ordered InP0.5As0.5 (P-4m2, no. 115), neutral V_In, supercell of 32 atoms / HSE06 (remark: doubtful) / total spin magnetic moment of the cell 3 Bohr magnetons
rhombohedral Bi(11-20) surface, t_film = 11.3 Å / PBEsol / work function Φ 4.27 eV; vs observed: Bi (R-3m): work function = 4.4 eV (average of many determinations)
Ti3O (P-31c, no. 163), Cl_O (site 1 of 2), 1 out of 12 / SevenNet-l3i5 (machine-learned potential) / substitution energy 4.33 eV
GaSb (P3m1, no. 156), Zn_Ga, 1 out of 18 / PBE+D3 (remark: doubtful: it includes the strain energy of another functional's geometry) / substitution energy 0.29 eV
PtPdGe2(010) surface (Pmc21, no. 26), t_film = 18.4 Å / optB88-vdW / N(E) within ~0.2 eV of EF 0.434 states/eV per atom
hcp Ni(0001) surface (P63/mmc, no. 194), t_film = 8.0 Å / PBEsol / work function Φ 5.25 eV; vs observed: Ni (Fm-3m): work function = 4.9 eV (approximate value, surface cleanliness uncertain)
BiSbBr6, freestanding sheet / PBE / valence band maximum below the vacuum level 6.87 eV
Ca4SeO3 (Pm-3m, no. 221) / PBEsol / harmonic mean of the directional hole effective masses 0.568 mₑ / shear modulus (VRH average) 57.68 GPa / E_Hill 140.0 GPa / frequency of the highest optical mode at Γ in the computed cell 412.2 1/cm / polycrystalline Poisson's ratio ν (Hill average) 0.214 / polycrystalline longitudinal sound velocity 6.749 km/s
ordered Sn0.5Ge0.5 (F-43m, no. 216) / PBEsol / lattice constant a 6.110 Å
ZrSnSe4 (P2/m, no. 10), Nb_Sn, 1 out of 4 / r²SCAN / N(E) within ~0.4 eV of EF 0.192 states/eV per atom
ordered PbS0.75Se0.25 (Pmmm, no. 47), Sb_Se, 1 out of 4 / SevenNet-l3i5 (machine-learned potential) / substitution energy 1.48 eV
ordered Cd0.75Hg0.25Se0.5S0.5 (Pm, no. 6) / r²SCAN (remark: doubtful: it includes the strain energy of another functional's geometry) / formation energy from the elements -0.63 eV atom⁻¹